Simulation summary

formula	space group	system	theory	remark	result
BC8 silicon	-	-	WC	-	theoretical energy gap between occupied and unoccupied states 0.000 eV
Ga4TeS3	Cm, No. 8	ultrathin sheet, number of layers: 2	LDA	doubtful	ionization potential 4.90 eV
Ta5Al3C	P-31m	Zn substituting for Al, 1 in 18	PBEsol	-	density of states within about 0.4 eV of the Fermi energy 0.435 states/eV per atom
Pt6PdNi	P4/mmm, No. 123	Va(Pt)^× (next to 4 Ni and 8 Pt), relative to the pure elements, supercell of 32 atoms	r2SCAN	doubtful: the cells may be in different spin or electronic states, so their differences needn't come from the stated change	formation energy 0.93 eV
FrNaTe	P4/nmm	-	HSE06	-	theoretical electronic band gap 2.41 eV
RbBaRhF6	F-43m, No. 216	Cs(Rb), 1 out of 4	DD-r²SCANH	-	theoretical maximum gap around the Fermi energy 7.755 eV; theoretical energy gap between occupied and unoccupied states 7.755 eV
Ba4CaTa3O12	Im-3m, No. 229	C(O) (next to 1 Ta), 4.17% C substitution	HSE12s	-	density of states within about 0.4 eV of the Fermi energy 0.000 states/eV per atom
Hf2NbAl	Cmcm, No. 63	H(i)^×, 32-atom simulation cell	r2SCAN	-	maximum change in position of a host atom 0.069 Å
LiAuS2	C2/m	P substituting for S, 12.5% P	r2SCAN	-	total spin magnetic moment of the cell 1 Bohr magnetons; largest atomic spin magnetic moment 0.344 Bohr magnetons
Ti3Ir2NiIn2Al	Amm2	(010) surface, 12.6 Å film	HSE06	-	theoretical electronic band gap 0.00 eV
Li5NBr2	Immm, No. 71	Br(i)^×, 40-atom simulation cell	DSH	-	theoretical energy gap between occupied and unoccupied states 3.575 eV; total spin magnetic moment of the cell 1 Bohr magnetons; largest atomic spin magnetic moment 0.607 Bohr magnetons
copper metasilicate	Pmma, No. 51	P(Si), 12.5% P substitution	rev-vdW-DF2	not the ground state	total spin magnetic moment of the cell 7 Bohr magnetons; largest atomic spin magnetic moment 0.600 Bohr magnetons
Y3GaS6	Cmc21, No. 36	-	MACE-MPA-0 (machine-learned potential)	-	mean atomic volume 23.1 Å3/atom
VNbO4	C2/m	(001) surface, 6.2 Å film	GAM	-	theoretical electronic band gap 0.00 eV
TlHClBr(010) surface	Cm, No. 8	7.5 Å thick	optB88-vdW	-	ionization potential 6.02 eV
CdHg2S3	Cc, No. 9	Br(S) (site 3 of 3), 1 out of 18	WC	doubtful: it includes the strain energy of another functional's geometry	substitutional energy 0.10 eV
KSc2F7	Cmmm, No. 65	-	LDA	-	theoretical maximum gap around the Fermi energy 5.696 eV; theoretical energy gap between occupied and unoccupied states 5.696 eV
Mg3Cd2ZnS6	P3m1, No. 156	Ga(Zn), 1 out of 4	HSE06	doubtful: it includes the strain energy of another functional's geometry	substitutional energy 1.52 eV
orthorhombic TiNiSi	Pnma, No. 62	Va(Ti)^×, 24-atom simulation cell	SOGGA	-	density of states within about 0.4 eV of the Fermi energy 0.697 states/eV per atom
Pt4Au5	I4/mmm, No. 139	H(i)^×, 27-site supercell, μ_Pt at the Pt-rich limit	HSE06	doubtful: it includes the strain energy of another functional's geometry	formation energy 0.08 eV
ZrAuIn(11-20) surface	P63mc, No. 186	4.6 Å thick	PET-OMAD-S (machine-learned potential)	-	surface energy per unit area 1.24 J m⁻²
Sc3InAl4N8	Cm, No. 8	Va(Al)^× (site 2 of 4), relative to the pure elements, supercell of 32 atoms	PBEsol	doubtful	formation energy 7.69 eV
TiCoGe	P31m, No. 157	Si(Ge) (next to 6 Co and 3 Ti), 1 out of 9	PBEsol	-	density of states within about 0.4 eV of the Fermi energy 0.787 states/eV per atom; spin polarisation in the vicinity of the Fermi level 1.82 %; total spin magnetic moment of the cell 0.883 Bohr magnetons; largest atomic spin magnetic moment 0.124 Bohr magnetons
Ba2LaTaO6	R-3, No. 148	Hf(La), 1 out of 4	MACE-MPA-0 (machine-learned potential)	-	substitutional energy -0.18 eV
Li4RuH6	R-3c	neutral O interstitial, 44-atom cell, from the pure elements	HSE06	-	formation energy -2.36 eV
Cd3HgSe2Te2	Pm, No. 6	Cl(Se) (next to 3 Cd and 1 Hg), 1 out of 8	r2SCAN	-	cell length a 7.739 Å; b lattice parameter 4.552 Å; unit cell dimension c 7.908 Å; average distance from the dopant site to its 4 nearest neighbors 3.096 Å; ΔV_atom/V_atom 2.104 %
YGaAl6N8	P-42m, No. 111	Va(N)^× (next to 3 Al and 1 Y), 32-atom simulation cell	r2SCAN	-	largest atomic spin magnetic moment 0.073 Bohr magnetons
CdZn7Te8	P3m1, No. 156	In(Zn) (site 5 of 7), 1 out of 21	r²SCAN+D3(BJ)	doubtful: it includes the strain energy of another functional's geometry	substitutional energy 1.29 eV
Ni3Fe(110) surface	P4/mmm, No. 123	5.2 Å thick	HSE12s	-	theoretical electronic band gap 0.00 eV
δ′-Ti2N	I41/amd	Rh substituting for Ti, 1 in 20	PBEsol	-	density of states within about 0.4 eV of the Fermi energy 0.572 states/eV per atom
VMn2Co(110) surface	Fm-3m, No. 225	6.0 Å thick	PBEsol	doubtful	surface energy per unit area 2.88 J m⁻²
Hf2TiN(010) surface	Immm, No. 71	4.1 Å thick	r²SCAN+SOC	-	density of states within about 0.2 eV of the Fermi energy 0.551 states/eV per atom